cubic O3Y2, F–F complex (F(O)–F(O)), in its lowest form at each charge by DD-r2SCAN (remark: the pair may not be bound; not checked against measurements) -> relaxation volume (charge +2, Fermi level at the valence band top) 2.5 Å³, relaxation volume (charge +2, Fermi level at the conduction band bottom) 11.8 Å³, slope of the formation energy with tensile biaxial strain in the (001) plane (charge +2, Fermi level at the valence band top, minimum over orientations) -33 meV/%, slope of the formation energy with tensile biaxial strain in the (001) plane (charge +2, Fermi level at the valence band top, maximum over orientations) -17 meV/%, slope of the formation energy with tensile strain under uniaxial stress along [110] (charge +2, Fermi level at the valence band top, minimum over orientations) -17 meV/%, slope of the formation energy with tensile strain under uniaxial stress along [110] (charge +2, Fermi level at the valence band top, maximum over orientations) -1 meV/%
rock salt NZr, Si substitutional on N by RPBE (remark: not checked against measurements) -> relaxation volume 14.6 Å³, slope of the formation energy with tensile biaxial strain in the (001) plane -339 meV/%, slope of the formation energy with tensile strain under uniaxial stress along [100] -139 meV/%
corundum (Al2O3), interstitial Pt atom, in its lowest form at each charge by HSE06 (remark: not checked against measurements) -> relaxation volume (charge +1, Fermi level at the valence band top) 21.2 Å³, relaxation volume (charge +1, Fermi level at the conduction band bottom) 29.4 Å³
InGaZnO4 (P2/m), interstitial Ge, with its cations ordered, in the lowest form on its migration path by PBEsol (remark: a rival form or path lies close; not checked against measurements) -> relaxation volume (charge +2, Fermi level at the valence band top) 28.9 Å³, relaxation volume (charge +2, Fermi level at the conduction band bottom) 35.5 Å³